r2SCAN+rVV10 run on Si(100)-(2×1), with one H on each dimer atom, reaction Si-H* + Si2Cl6 → Si-Cl* + SiH(SiCl3)Cl2 (ligand's swap with surface hydrogen; SiCl3 = trichlorosilyl), 1.18 nm² cell (remark: so low a frequency is only rough) finished: TS imaginary frequency (lower bound) = 145 cm⁻¹
LAK ΔSCF on r2SCAN geometries run on non-crystalline In–Ga–Zn oxide with [In]:[Ga]:[Zn] = 1:3:6, Ga atom (with a share of the trapped electrons; neighbours O at 1.97, 1.97 and 1.98 Å; H at 1.88 Å; nearest metal Zn at 2.37 Å; 1.82 Å from the defect) at an O vacancy holding one H (charge -1; as H on metal; the missing O was bonded to 2 Ga and 1 Zn; nearest metals Ga at 1.8 Å, Zn at 2.0 Å, Ga at 2.4 Å, Zn at 2.5 Å and Zn at 3.1 Å) (remark: not checked against measurements; a learned potential made the glass; it may ionize in a larger cell; metals trap two of the electrons, and in HSE06 such forms are almost never as stable as charge +1; without the cell's charged background, about 0.2 eV higher per unit of positive charge) finished: Ga 2p BE shift vs. mean Ga BE of the defect-free film = -0.80 eV
r2SCAN-D4/SMD//B3LYP-D4 run on attack of HF(aq) that breaks the Si–N bond of Si(NH2)F2-NH2 (a cluster representing silicon nitride), 1 M etchant, 3 more waters treated explicitly, associative channel (remark: this method missed its lab check) finished: Gibbs free energy of the reactant complex relative to the separated reactants at 25 °C = 23.2 kJ mol⁻¹, ΔG_TS1 referenced to the separate reactants (Si–O bond making and H transfer, T = 25 °C) = 33.3 kJ mol⁻¹, ΔG for forming the first intermediate, an adduct, from the separate reactants at 25 °C = 2.1 kJ mol⁻¹, ΔG(TS2, 2 H transfers) vs. separated reactants at 25 °C = 7.1 kJ mol⁻¹, ΔG(IM2) relative to isolated reactants (adduct, T = 25 °C) = -28.1 kJ mol⁻¹, G_rel of the 3rd TS (2 H transfers, T = 25 °C, separated reactants as reference) = -29.8 kJ mol⁻¹
r2SCAN run on Σ51 (1 1 10)[1-10] symmetric tilt grain boundary in bcc Mo finished: d_min(Mo-Mo) = 2.39 Å
r2SCAN-D4//rev-vdW-DF2 run on solid Ga(C12H22N3)H2 (C12H22N3 has SMILES CN(C)Cc1ccc(CNC(C)(C)C)[n-]1), molecular crystal, sp. gr. C2/c, Z(primitive) = 4, assumed isotypic with the Al analogue (remark: the same calculation in rev-vdW-DF2 missed its lab check on differences between like compounds) finished: static energy of sublimation ΔE_sub, phonons and molecular vibrations excluded = 114.5 kJ mol⁻¹, estimated sublimation enthalpy ΔH_sub at 298 K (static ΔE_sub − 2RT) = 109.6 kJ mol⁻¹, van der Waals (D4) contribution to the static-lattice sublimation energy = 67.2 kJ mol⁻¹
RPBE//r2SCAN+rVV10 run on chlorinated monoclinic HfO2(-111), with 9.2 Cl per nm², reaction Hf(tfac)* + Cl* + Htfac(g) → Hf(tfac)2* + HCl(g) (tfac = trifluoroacetylacetonate) at a top Hf atom (originally bonded to 4 O and 3 Cl), 1.31 nm² cell (remark: not checked against measurements; includes the strain of a crowded layer; may include a rearrangement of the surface) finished: reaction energy ΔE for taking up the ligand = 0.86 eV
LAK on r2SCAN geometries run on amorphous indium-gallium oxide (2:1 In:Ga), In atom (neighbours O at 2.06, 2.12 and 2.12 Å; nearest metal In at 3.26 Å; 3.37 Å from the defect) with the most spin in its sphere at an O vacancy holding one H (charge 0; as H on metal; the missing O was bonded to 2 In and 1 Ga; nearest metals Ga at 1.9 Å, In at 2.2 Å, In at 2.3 Å, In at 3.4 Å and In at 3.5 Å) (remark: a learned potential made the glass; this form is never the stable one in HSE06) finished: integrated s spin density within the atom's PAW sphere = 0.178 electrons, spin-up minus spin-down p occupancy of the atom's PAW sphere = 0.098 electrons, d-orbital spin population in the atom's PAW sphere = -0.001 electrons
r2SCAN+rVV10//rev-vdW-DF2 run on the reaction CCHCCHO* → CCHCCO* + H* on Ru(10-15) (remark: the same calculation in rev-vdW-DF2 missed its lab check) finished: activation barrier relative to the adsorbed reactant = 1.01 eV
HSE06 on r2SCAN geometries run on amorphous InGaZnO4 cooled from the melt at 270 K/ps, O atom (neighbours Zn at 2.00 Å (which has 4 O), Zn at 2.00 Å (4 O), In at 2.11 Å (4 O), In at 2.16 Å (5 O); 2.52 Å from the defect) at an O vacancy holding one H (charge +1; as H on metal; the missing O was bonded to 1 In, 1 Ga and 1 Zn; nearest metals Ga at 2.0 Å, In at 2.1 Å, Zn at 2.7 Å, In at 3.1 Å and Ga at 3.4 Å) (remark: such values missed their lab check; a learned potential made the glass; the sign means little, as η is near 1) finished: C_Q (e²qQ/h) of ¹⁷O = 1.36 MHz, η_Q = 0.90
rev-vdW-DF2//r2SCAN+rVV10 run on bare (001) face of TiSi2 in the C54 structure (Strukturbericht notation), reaction HfCl4 → HfCl3* + Cl* at a full inhibitor layer of ethanol (bound by EtOH → C2H5O* + H*; 5.1 per nm²), supercell area of 1.57 nm² (remark: not checked against measurements; other bonds change too; the inhibitors move aside, over an unknown barrier; the slab has a lower form) finished: reaction energy with the products still adsorbed, referenced to the separated reactants = 0.25 eV
r2SCAN+rVV10 run on perovskite modification of BaZrO3, coherently strained (001) film, biaxial ε_∥ = -1%, I4/mcm symmetry, referred to pseudocubic axes with b ≥ a (remark: not checked against measurements) finished: cell parameter a = 4.152 Å, lattice constant b = 4.152 Å, c lattice parameter = 4.222 Å, volume per formula unit = 72.79 Å3, mean bridging-anion bond angle between neighbouring octahedra = 173.4 deg
LAK with a full core hole on r2SCAN geometries run on Ga2O3 in the amorphous phase, O atom (neighbours Ga at 1.77 Å (which has 4 O), Ga at 1.80 Å (5 O)), pristine structure from quench run 4, 1 eV line broadening, absolute energy scale set by the measured peak of ZnO (remark: such values missed their lab check; a learned potential made the glass) finished: oxygen K-edge photoabsorption onset (defined by σ reaching 0.25 Mb) = 531.91 eV, centre of gravity of the oxygen K-edge X-ray absorption spectrum over 528–548 eV = 538.75 eV, oxygen K-edge absorption peak energy (1st of 3 peaks) = 533.6 eV, absorption peak position E_peak at the O K edge (peak 2 of 3) = 539.5 eV, oxygen K-edge NEXAFS peak position (3rd peak out of 3) = 544.2 eV
RPBE on rescaled rev-vdW-DF2 geometries run on Mg in place of one Al atom 4.7 Å below the Al-terminated θ-CuAl2(001) surface (remark: the same calculation in rev-vdW-DF2 missed its lab check on pure metals) finished: E_sub (Mg replacing Al, solid Mg and Al as references) = 0.05 eV
optB86b-vdW run on bilayer of α-In2Se3-type Ga2Se3 (fourfold side down) on α-In2Se3-type Ga2Se3 (fourfold side up) midway between AcBbA BaAcB and AcBbA CbBaC stacking, stacking sequence read from the bottom up, capital letters denote anions (remark: not checked against measurements; sensitive to the choice of valence shells) finished: energy relative to AcBbA BaAcB stacking = 12.95 meV per unit cell, vdW gap d_vdW (atomic plane to atomic plane) = 3.331 Å
PBEsol on r2SCAN geometries run on Al2O3, recoiling O atom, corundum structure, bonded to 4 Al, 190-atom cell at 0 K, kicked about 3° off the line of one of its bonds, away from that neighbour, 45° from pointing at a bonded neighbour, 60° from the c axis, on a line that passes 1.0 Å from the O atom 4.5 Å ahead, one trajectory after a recoil of 35.7 eV (remark: not checked against measurements) finished: stored defect energy after relaxation = 10.86 eV
transition-state theory on r2SCAN+rVV10 run on otherwise H-passivated Si(001)-2×1 surface, reaction AsH2* + H* → AsH* + H2(g) (elimination from an adsorbed fragment; the group's H leaves with the other site's H) at the two atoms of one dimer (Ge-AsH2 and Ge-H), surface supercell of 2.36 nm² (remark: not checked against measurements; a spin crossing wasn't calculated) finished: log10 of the rate constant in s⁻¹ at 400 °C = 0.8, log10 of the rate constant in s⁻¹ at 600 °C = 3.9, log10 of the rate constant in s⁻¹ at 800 °C = 5.8, log10 of the rate constant in s⁻¹ at 1000 °C = 7.2
HISS run on •Si≡N3 defect near the interface of Si3N4 on polar-face GaN, interface 2, GaN (000-1) (N face)/amorphous Si3N4, d = 5.1 Å into the Si3N4 (remark: one site in one model; the same calculation in HSE06 missed its lab check) finished: thermodynamic charge-state transition energy (+1/0) from the valence band top of GaN = 1.92 eV
PBEsol ΔSCF on r2SCAN+rVV10 geometries run on OH-terminated α-quartz SiO2(0001) with 9.7 OH nm⁻² as geminal silanols, surface O atom (bonded to H and Si, and to Al of the adsorbate; donating an H bond to O; 0.1 Å above the adsorbate-free surface's top heavy atom) beside intact adsorbed AlEt3, adsorbed at a surface density of 0.70 × 10¹⁴ per cm² (remark: its lab check passed, but had no case like this) finished: O 1s core ionization energy (relative to the vacuum level of the surface with no adsorbate, calibrated using one experimental peak) = 538.91 eV, O 1s core-level shift with respect to the substrate line = 0.93 eV
LAK on r2SCAN geometries run on non-crystalline In–Ga–Zn oxide with [In]:[Ga]:[Zn] = 5:1:3, H atom (neighbours Zn at 1.68 Å (which has 4 O), Zn at 1.76 Å (4 O), Zn at 1.94 Å (4 O); nearest O at 2.44 and 2.50 Å) at interstitial H (charge -1; as H on metal; nearest metals Zn at 1.7 Å, Zn at 1.8 Å, Zn at 1.9 Å, In at 3.3 Å and In at 3.3 Å) (remark: such values missed their lab check, which had only other elements; a learned potential made the glass; usually not the lowest form at this charge) finished: ²H quadrupole coupling constant C_Q = -0.037 MHz, η_Q = 0.63
HSE06 on r2SCAN+rVV10 geometries run on 4-monolayer-thick WS2 film stacked as AbA BaB AbA BaB, stacking sequence read from the bottom up, capital letters denote anions (remark: not checked against measurements) finished: VBM at Γ relative to the vacuum level above = -5.565 eV, fraction of the VBM state localized on layer 1 from the bottom = 10 %, fraction of the VBM state localized on layer 2 from the bottom = 40 %, fraction of the VBM state localized on layer 3 from the bottom = 40 %, fraction of the VBM state localized on layer 4 from the bottom = 10 %, CBM energy at 0.53 of the distance from Γ to K, referenced to the top-surface vacuum level = -3.828 eV
transition-state theory on r2SCAN+rVV10 run on H-free amorphous silicon oxycarbide with 9 at.% C (Si42C10O64 model), one Ne atom, passing through a ring of 9 Si and 9 O at one periodic cell's bottleneck, centred 2.44 Å from the nearest atom of the undisturbed structure, closest contact 2.49 Å between Ne of the gas and O of the glass (remark: not checked against measurements; the glass is a bond-switching model; uncertain by an order of magnitude or more; a real film may be far more permeable) finished: log10 P at 25 °C for that cell (dilute-gas permeability P in mol/(m·s·Pa)) = -14.5, log10 P at 200 °C for that cell (dilute-gas permeability P in mol/(m·s·Pa)) = -14.2, log10 P at 400 °C for that cell (dilute-gas permeability P in mol/(m·s·Pa)) = -14.0, log10 P at 900 °C for that cell (dilute-gas permeability P in mol/(m·s·Pa)) = -13.7
ωB97X-D3(BJ) run on gaseous Zn(OEt), name: ethoxozinc finished: zero-point vibrational energy = 1.891 eV
ωB97M-V/SMD//B3LYP-D4 run on the aqueous cleavage of the Ge-O bond of GeCl(OH)2-OGeH3 (a cluster model of GeO2) by H3PO4, 3 further explicit waters, etchant at 1 mol/L, associative path (remark: this method missed its lab check) finished: electronic energy of the post-reaction complex with respect to the separated reactants = -36.0 kJ mol⁻¹
ωB97X-D3(BJ) run on gaseous PH2(NHtBu), name: (tert-butylamino)phosphine finished: charge on the P atom from Hirshfeld population analysis (HPA) = 0.08 e, Hirshfeld charge q per single-atom H ligand on the central P = -0.03 e, Hirshfeld charge on the tert-butylamido ligand = -0.03 e
HSE06 on r2SCAN+rVV10 geometries run on non-polar orthorhombic (Pbcn) HfO2 with uncompensated vacancies on 3.12% of the O sites, in its most stable orientation for a coherent match to the (001) plane of the polar polymorph under 0% biaxial strain, Hf32O62 supercell (remark: not checked against measurements) finished: ΔE vs. polar Pca21 film = 36.7 meV per formula unit
r2SCAN+rVV10 run on slab of AlN(0001) with H2O on one quarter of the topmost Al atoms and OH on all the others, etch step *Al + *OH + HF(g) + H2O(g) → *Al-F + H2O(g) + H2O(g) (HF turning OH into H2O, with H2O as the proton's relay), in-plane cell area of 1.00 nm² (remark: one edge is a state of the slab's back; the polar slab has an unscreened field; the surface is metastable, as it has a lower form) finished: E_HOMO − E_vac of the slab before reaction = -6.93 eV, E_LUMO − E_vac of the slab before reaction = -3.46 eV
r2SCAN with HSE06 band edges run on 4H-SiC, Ba_Si, substitutional 2a site bonded to 4 C, mean bond length at the site 1.88 Å, chemical-potential limit that minimises the formation energy, μ_Ba − μ_Ba(elemental) = -0.53 eV, μ_Si − μ_Si(elemental) = -0.52 eV (remark: not converged with the cell's size; not checked against measurements) finished: energy of formation for net charge +2 with the electron chemical potential at the VBM = 7.15 eV, energy of formation for net charge +1 with the electron chemical potential at the VBM = 7.93 eV, energy of formation for net charge 0 with the electron chemical potential at the VBM = 9.16 eV, energy of formation for net charge -1 with the electron chemical potential at the VBM = 10.81 eV, energy of formation for net charge -2 with the electron chemical potential at the VBM = 12.89 eV, formation energy with the Fermi level at midgap = 9.16 eV
HSE06 on r2SCAN geometries run on amorphous indium-gallium oxide (1:5 In:Ga), Ga atom (bonded to 4 O; 3.43 Å from the defect) at an O vacancy holding two H (charge 0; as two H on metals; the missing O was bonded to 3 Ga; nearest metals Ga at 2.0 Å, Ga at 2.0 Å, Ga at 2.5 Å, Ga at 3.2 Å and Ga at 3.6 Å) (remark: such values missed their lab check; a learned potential made the glass; the sign means little, as η is near 1) finished: ⁷¹Ga C_Q = -7.1 MHz
r2SCAN+rVV10 on rescaled rev-vdW-DF2 geometries run on O_Ta in ε-TaN(10-11) (N termination, site depth 3.3 Å), optimized geometry has O off its nominal site (remark: the same calculation in rev-vdW-DF2 missed its lab check on pure metals; metastable, as the impurity lies over 1 eV lower away from the site) finished: substitutional formation energy E_f (μ_O from gaseous H2O minus H2, μ_Ta from bulk solid Ta) = 4.30 eV
B2GP-PLYP-D3(BJ)//ωB97X-D3(BJ) run on gas-phase negative ion formation via e⁻ + AlClI → AlCl + I⁻ (remark: not checked against measurements) finished: E_th (thermochemical, 0 K) = -1.30 eV
scalar-relativistic PBE0 run on isolated system of one neutral fluorine atom and one neutral nickel atom, classical trajectories on the repulsive branch of the lowest potential curve found, at the stated c.m. energy (remark: not checked against measurements) finished: momentum-transport cross section for collisions at 100 eV = 2.25 Å², momentum-transport cross section for collisions at 300 eV = 1.29 Å², momentum-transport cross section for collisions at 1000 eV = 0.632 Å², momentum-transport cross section for collisions at 3000 eV = 0.290 Å²
harmonic transition-state theory on r2SCAN+rVV10//rev-vdW-DF2 run on reaction cyclo[C(CH3)(SiH3)CHCHCHCH]* → (MeCp)* + SiH3* on Sc/Si-terminated ScSi(010) (axes c < a < b) (remark: the same calculation in rev-vdW-DF2 missed its lab check on barriers; the program warned about an electronic state; it probably has a faster way to split) finished: log10 of the forward rate constant in s⁻¹ at 200 °C = 8.4, log10 of the forward rate constant in s⁻¹ at 300 °C = 9.3, log10 of the forward rate constant in s⁻¹ at 400 °C = 9.9, common logarithm of the rate constant of the back reaction in s⁻¹ per site, at 300 °C and unit coverages = -2.4, log10 of the reactive sticking coefficient at 300 °C = 0.0